r2SCAN meta-GGA gives CrCu$_3$ in Pm$\bar{3}$m, cubic (remark: not the ground state) a lowest ω$_{opt}$(Γ) (< 0 if imaginary) of 162.7 cm⁻¹.
DFT (PBEsol) gives TiTaNbAl in F-43m (on the lattice of TiTaMoAl) a lowest ω$_{opt}$(Γ) (< 0 if imaginary) of 150.5 cm⁻¹.
DFT (PBEsol) predicts that ordered ZnS$_{0.2}$Se$_{0.8}$ in R3m, rhombohedral (+2.4% biaxial strain parallel to (11$\bar{2}$0), zero out-of-plane strain) has a lowest ω$_{opt}$(Γ) (< 0 if imaginary) of 38.65 cm⁻¹.
r2SCAN meta-GGA gives SnSi6C in Pm (-2.25% biaxial strain in the (100) plane) (remark: doubtful) a lowest ω$_{opt}$(Γ) (< 0 if imaginary) of -51.86 cm⁻¹.
EAM (force field) gives Mo6PtCu in Pm-3 a lowest ω$_{opt}$(Γ) (< 0 if imaginary) of 104.9 cm⁻¹.
DFT (PBEsol) gives CsBeBrCl$_2$ in Cc, monoclinic (+1.2% [100] uniaxial strain) a lowest ω$_{opt}$(Γ) (< 0 if imaginary) of 35.02 cm⁻¹, an ε$_∞$ (isotropic average) of 2.676 and a long-wavelength index of refraction (isotropic average) of 1.636.
PET-OMat-S (machine-learned potential) predicts that Mg3ZnSe3Te in Pm has a lowest ω$_{opt}$(Γ) (< 0 if imaginary) of 46.18 cm⁻¹.
DFT (PBEsol) predicts that ScZrTi2As2 in I4mm (on the lattice of ScZrTi2Sb2) has a lowest ω$_{opt}$(Γ) (< 0 if imaginary) of 110.1 cm⁻¹.
Stillinger-Weber (force field) predicts that Cd$_2$Zn$_4$S$_3$Se$_3$ in P3m1, trigonal ((10$\bar{1}$0) in-plane biaxial strain of +0.5%) has a lowest ω$_{opt}$(Γ) (< 0 if imaginary) of 41.16 cm⁻¹.
MACE-MPA-0 (machine-learned potential) gives AgCdBi in C2/m (on the lattice of AgZnBi) a lowest ω$_{opt}$(Γ) (< 0 if imaginary) of 39.54 cm⁻¹.
DFT (PBEsol) predicts that V2MoSi2 in P4/mbm has a lowest ω$_{opt}$(Γ) (< 0 if imaginary) of 117.2 cm⁻¹, a phonon contribution to the basal-plane electrical resistivity at 300 K of 47.85 uOhm cm, a phonon-limited electrical resistivity ρ$_c$ at 300 K of 91.65 uOhm cm, an e-ph coupling constant of 0.607 and an electron mean free path λ (300 K) of 2.272 nm.
DFT (PBEsol) gives YTi$_2$N$_3$ in P$\bar{3}$m1, trigonal a lowest ω$_{opt}$(Γ) (< 0 if imaginary) of 164.3 cm⁻¹, a phonon contribution to the basal-plane electrical resistivity at 300 K of 24.05 uOhm cm, a phonon-limited electrical resistivity ρ$_c$ at 300 K of 24.84 uOhm cm, an e-ph coupling constant of 0.604 and an electron mean free path λ (300 K) of 5.234 nm.
HSE06 hybrid DFT gives ordered InAs$_{0.25}$P$_{0.75}$ in Pm$\bar{3}$m, cubic (+2% axial strain along [110] at fixed cross-section) a lowest ω$_{opt}$(Γ) (< 0 if imaginary) of 42.60 cm⁻¹.
DFT (PBEsol) predicts that Sn$_5$GeSi$_3$C$_3$ in Cm, monoclinic has a lowest ω$_{opt}$(Γ) (< 0 if imaginary) of 66.45 cm⁻¹.
DFT (PBEsol) predicts that L12 PtNi3 in Pm-3m (-2% biaxial strain in the (110) plane) has a lowest ω$_{opt}$(Γ) (< 0 if imaginary) of 160.1 cm⁻¹.
DFT (PBEsol) gives In$_2$SbBi in I$\bar{4}$2d, tetragonal a lowest ω$_{opt}$(Γ) (< 0 if imaginary) of 25.85 cm⁻¹.
DFT (PBEsol) predicts that Rh2CdHg3 in Cmmm (-1.5% uniaxial strain along [010]) has a lowest ω$_{opt}$(Γ) (< 0 if imaginary) of 70.68 cm⁻¹.
HSE06 hybrid DFT gives LuScNb$_2$O$_8$ in I$\bar{4}$m2, tetragonal a lowest ω$_{opt}$(Γ) (< 0 if imaginary) of -29.93 cm⁻¹.
WC predicts that Mg4LaY in F-43m has a lowest ω$_{opt}$(Γ) (< 0 if imaginary) of 77.19 cm⁻¹.
r2SCAN+D3(BJ) gives diphosphorus triselenide in P$\bar{3}$m1, trigonal a lowest ω$_{opt}$(Γ) (< 0 if imaginary) of -88.79 cm⁻¹.
DFT (PBEsol) gives TaRhPt in P63/mmc a lowest ω$_{opt}$(Γ) (< 0 if imaginary) of 60.08 cm⁻¹.
DFT (PBEsol) gives Ca6Se3O2 in C2/m a lowest ω$_{opt}$(Γ) (< 0 if imaginary) of 72.04 cm⁻¹.
PET-OMat-S (machine-learned potential) predicts that Fe$_5$Co in Cmmm, orthorhombic has a lowest ω$_{opt}$(Γ) (< 0 if imaginary) of 168.4 cm⁻¹.
DFT (PBEsol) gives CuSnBi in F$\bar{4}$3m, cubic a lowest ω$_{opt}$(Γ) (< 0 if imaginary) of 87.36 cm⁻¹.
PBEsol+D3(BJ) gives BeZn3Te4 in P-43m (+1.5% biaxial strain in the (111) plane) a lowest ω$_{opt}$(Γ) (< 0 if imaginary) of 53.92 cm⁻¹, an ε$_∞$ (isotropic average) of 8.620, a long-wavelength index of refraction (isotropic average) of 2.936 and a Δn (n$_e$ − n$_o$) of -0.031.
DFT (PBEsol) predicts that MgScNO in P4/mmm, tetragonal (at 2.5 gigapascals) has a lowest ω$_{opt}$(Γ) (< 0 if imaginary) of 251.9 cm⁻¹, an orientation-averaged phonon thermal conductivity at 300 K of 29.16 W/(m·K), a phonon thermal conductivity κ$_{ph}$ in the plane normal to c at 300 K of 29.78 W/(m·K), a lattice thermal conductivity parallel to c (300 K) of 27.91 W/(m·K) and an average κ$_L$ at 300 K (isotopically pure) of 30.10 W/(m·K).
PET-MAD-S 1.6+D3(BJ) (machine-learned potential) predicts that ordered In$_{0.5}$Ga$_{0.5}$Se in P3m1, trigonal (at 2 gigapascals) has a lowest ω$_{opt}$(Γ) (< 0 if imaginary) of 25.13 cm⁻¹.
r2SCAN meta-GGA gives HfIr in P4/mmm, tetragonal a lowest ω$_{opt}$(Γ) (< 0 if imaginary) of 125.5 cm⁻¹.
r2SCAN meta-GGA predicts that cobalt arsenide sulfide in P2$_1$3, cubic has a lowest ω$_{opt}$(Γ) (< 0 if imaginary) of 165.6 cm⁻¹, an orientation-averaged phonon thermal conductivity at 300 K of 29.41 W/(m·K) and an average κ$_L$ at 300 K (isotopically pure) of 29.54 W/(m·K).
DFT (PBEsol) gives Pt$_4$AgTiCu$_4$ in Pmmm, orthorhombic (at 5 gigapascals) a lowest ω$_{opt}$(Γ) (< 0 if imaginary) of 46.64 cm⁻¹.
PET-OMat-S (machine-learned potential) predicts that YIn$_4$P$_5$ in I$\bar{4}$m2, tetragonal has a lowest ω$_{opt}$(Γ) (< 0 if imaginary) of 37.78 cm⁻¹.
DFT (PBEsol) predicts that IrInS in Pmn2$_1$, orthorhombic has a lowest ω$_{opt}$(Γ) (< 0 if imaginary) of 68.02 cm⁻¹.